Computed values

Crystal; System; Method; Remark; Transition level above valence band of Al0.25Ga0.75N (+2/+1) [eV]
Ga dangling-bond site backed by three N and substituted with Si, near the interface of Si₃N₄ on the polar orientations of Al₀.₂₅Ga₀.₇₅N; 0.6 Å into the Al0.25Ga0.75N from interface 1, the metal face, (0001), of Al0.25Ga0.75N against Si3N4; DFT (r2SCAN); "one site in one model; the defect moves or rebonds away from this site; the same calculation in HSE06 missed its lab check"; 1.63